Simulation summary

formula  space group  case  functional  result
ZrNbMo2SiGe  P21  2 + 2 superlattice  PET-MAD-S 1.6 (machine-learned potential)  arithmetic mean of the Voigt and Reuss shear moduli 95.41 GPa; Hill-averaged Young's modulus 240.2 GPa; ν (Hill average) 0.259; longitudinal sound velocity v_l (polycrystalline) 6.058 km/s; isotropic aggregate V_S 3.456 km/s; elastic Debye temperature θ_D 449.0 K
CoPtNiSi3  R3m  -  PET-OMat-S (machine-learned potential)  arithmetic mean of the Voigt and Reuss shear moduli 17.36 GPa; Hill-averaged Young's modulus 50.12 GPa; elastic stiffness coefficient c11 185.3 GPa; elastic stiffness coefficient c12 153.4 GPa; elastic stiffness coefficient c13 136.8 GPa; elastic stiffness coefficient c33 145.0 GPa
Cu2GeTeSe2  Cmc21, orthorhombic  -  PET-OMat-S (machine-learned potential)  arithmetic mean of the Voigt and Reuss shear moduli 22.77 GPa; Hill-averaged Young's modulus 60.07 GPa; max. Γ phonon freq. (computed cell) 245.8 1/cm; ν (Hill average) 0.319; longitudinal sound velocity v_l (polycrystalline) 3.905 km/s; isotropic aggregate V_S 2.012 km/s
ZrTl3Cd3  R-3m  1 + 1 superlattice  PET-MAD-S 1.6 (machine-learned potential)  arithmetic mean of the Voigt and Reuss shear moduli 24.25 GPa; Hill-averaged Young's modulus 62.19 GPa; max. Γ phonon freq. (computed cell) 160.1 1/cm; ν (Hill average) 0.282; longitudinal sound velocity v_l (polycrystalline) 2.857 km/s; isotropic aggregate V_S 1.574 km/s
Tl2K2SeS  Pmc21, orthorhombic  m/n superlattice, m = 1, n = 1  PET-OMat-S (machine-learned potential)  arithmetic mean of the Voigt and Reuss shear moduli 6.98 GPa; Hill-averaged Young's modulus 17.81 GPa; max. Γ phonon freq. (computed cell) 182.9 1/cm; ν (Hill average) 0.277; longitudinal sound velocity v_l (polycrystalline) 2.147 km/s; isotropic aggregate V_S 1.193 km/s
ordered Mo0.5W0.5Pt2  Pmmn, orthorhombic  m/n superlattice, m = 2, n = 2  PET-MAD-S 1.6 (machine-learned potential)  arithmetic mean of the Voigt and Reuss shear moduli 134.3 GPa; Hill-averaged Young's modulus 343.1 GPa; ν (Hill average) 0.278; longitudinal sound velocity v_l (polycrystalline) 4.749 km/s; isotropic aggregate V_S 2.635 km/s; elastic Debye temperature θ_D 353.0 K
manganese tungsten phosphide (MnWP2)  P63/mmc, hexagonal  -  PET-OMat-S (machine-learned potential)  arithmetic mean of the Voigt and Reuss shear moduli 112.3 GPa; Hill-averaged Young's modulus 274.9 GPa; elastic stiffness coefficient c11 241.7 GPa; elastic stiffness coefficient c12 77.26 GPa; elastic stiffness coefficient c13 137.4 GPa; elastic stiffness coefficient c33 377.6 GPa
ordered Al0.5Ga0.5N  R3m, rhombohedral  m/n superlattice, m = 1, n = 1  DFT (LDA)  arithmetic mean of the Voigt and Reuss shear moduli 117.9 GPa; Hill-averaged Young's modulus 296.9 GPa; ν (Hill average) 0.260; hardness (Vickers, empirical estimate) 17.80 GPa; longitudinal sound velocity v_l (polycrystalline) 8.659 km/s; isotropic aggregate V_S 4.935 km/s